{"compound": "the reaction Si3H8* → SiH3SiH2SiH2* + H* on Si-terminated MnP-type RhSi(011) (axes b < a < c) precovered with 10.1 F per nm²", "system": "1.58 nm² cell", "method": "harmonic transition-state theory on rev-vdW-DF2", "remark": "this method missed its lab check on clean surfaces' barriers; the surface itself rearranges; the layer rearranges into a lower form than its reference; the layer has a lower arrangement that the search missed; counts from the reactant's rearranged layer; may include a further rebuilding of the surface; a lower path, on which other bonds change too, may exist; the barrier may be too low, as DFT didn't follow the whole path; DFT didn't follow the whole path", "log10 of the forward rate constant in s⁻¹ at 200 °C": 10.6, "log10 of the forward rate constant in s⁻¹ at 300 °C": 11.0, "log10 of the forward rate constant in s⁻¹ at 400 °C": 11.2}